We ran r2SCAN+rVV10 on the band of the antisymmetric N-C stretch of CH2 bonded to C and N (mixed with the rock of CH3 bonded to C; one mode per cell) at the reacting site after the step O-H* + SiMe3(NEt2) → O-SiMe2(NEt2)* + CH4 on hydroxylated α-cristobalite SiO2(101) (single silanols, 4.9 OH/nm²) (1.6 nm² cell) (remark: such values missed their lab check in r2SCAN+rVV10; the product may have lower forms) and found that its harmonic normal-mode frequency is 1150 cm^-1.